Cd2GeAs4 (space group Pnma), Ta substituting for Cd, 1 in 8; PET-OMAD-S (machine-learned potential); substitution energy E_sub: 1.31 eV